crystal; symmetry; functional; remark; volume [Å³ per atom]
tetragonal IrLi₄O₄; I4/m, No. 87; DFT-PBEsol; not the ground state; 10.3